[PBEsol] L21 AlCo2Ti, Fe dopant on a Co site (Fe_Co), 1 out of 16: substitution energy = 0.14 eV
[HISS] B2BaGeO6 (R-3, rhombohedral), Ga dopant on a Ge site (Ga_Ge), 1 out of 7: calculated largest E_g near the Fermi energy = 6.499 eV, calculated E_LUMO − E_HOMO = 0.252 eV, net spin magnetisation per cell = 1 μ_B, maximum site-projected spin moment = 0.098 μ_B